Calculated properties

With r2SCAN+rVV10, we obtain for BaAgS5 (space group C2/c) a reflectance (450 nm) of 20 %, a reflectance (550 nm) of 17 %, a reflectance (633 nm) of 15 % and a reflectance (650 nm) of 14 %.

Calculations on In₄Pt₄Y (space group P6₃/mmc) with r²SCAN yield a reflectance (450 nm) of 43 %, a reflectance (550 nm) of 51 %, a reflectance (633 nm) of 60 % and a reflectance (650 nm) of 61 %.